## Rb₃PoF in Pm3̄m
PET-MAD-S 1.6 (machine-learned potential) results
polycrystalline longitudinal elastic wave velocity v_l: 2.723 km s⁻¹
shear sound speed (polycrystalline): 1.566 km s⁻¹
Debye characteristic temperature from elastic data: 158.7 K